Calculations on GeSi2 (space group I-4m2) with Tersoff (force field) yield an average volume per atom of 20.8 Å^3/atom.

Calculations on Mn2ZrTiO6 (space group R3, no. 146) ((0001)-plane biaxial strain: -0.75%) with rigid-ion Morse (force field) yield an average volume per atom of 11.8 Å^3/atom.

Calculations on HgSiN2 (space group P-6m2, no. 187) with DFT (LDA) yield an average volume per atom of 13.6 Å^3/atom.

With MEAM (force field), we obtain for Fe3Co2 (space group Fmmm, no. 69) an average volume per atom of 11.5 Å^3/atom.